Calculated properties

Q: What does rev-vdW-DF2 give for CuInTe2 in R3m?
A: The computed band-gap energy is 0.00 eV.
Measurements on CuInTe2 (chalcopyrite, I-42d) find a band gap of 0.95 eV (298 K).

Task: estimate the r²SCAN result for ZrAuIn in P63mc.
Answer: atomic volume 21.1 Å^3/atom

Q: What does r²SCAN give for TiNbMoCu in F-43m (under biaxial strain of -1% in the (001) plane)?
A: The atomic volume is 15.4 Å^3/atom.

Task: estimate the MS-PBEl result for NbSe in P-6m2.
Answer: density of states N(E) averaged over approximately EF ± 0.4 eV 0.663 states/eV per atom

Q: What does r²SCAN give for Hg5Se4Te in R3m (+1.2% uniaxial strain along [0001])?
A: The strain energy Es is 0.767 meV atom⁻¹ and the tension-positive uniaxial stress is 0.670 GPa.

Q: What does MS1 give for Tl2BaSn2Te4 in C2/m?
A: The atomic volume is 36.7 Å^3/atom.

Task: estimate the PET-OMat-S (machine-learned potential) result for Ni2CuIn in P4/mmm.
Answer: ΔEf -0.07 eV per atom

Q: What does M08-SO give for Hg2Zn3S5 in R3m?
A: The computed band-gap energy is 3.16 eV.